Crystal & Space group & Case & Method & Remark & Result \\
\hline
Rh$_3$Nb & Pm-3m, #221 & Fuchs–Sondheimer p = 0, no grain-boundary scattering, averaged over orientations & r2SCAN+SOC + a Boltzmann size-effect model & not checked against measurements; its bulk resistivity comes from a calculation that missed its lab check & line resistivity at 295 K (5 nm CD, aspect ratio 1) 27.7 μΩ-cm; line resistivity at 295 K (10 nm CD, aspect ratio 1) 18.3 μΩ-cm; line resistivity at 295 K (20 nm CD, aspect ratio 1) 13.4 μΩ-cm; line resistivity at 295 K (50 nm CD, aspect ratio 1) 10.4 μΩ-cm \\
H interstitial near the o-Hf$_{0.5}$Zr$_{0.5}$O$_2$(100)/a-Al$_2$O$_3$ interface & - & 2.5 Å from interface 2 in a-Al$_2$O$_3$, bonded to 1 O for q = +1 and to 2 Al for q = -1 & TASK & one site in one model; the same calculation in HSE06 missed its lab check & defect effective U parameter centered on charge state 0 -4.89 eV \\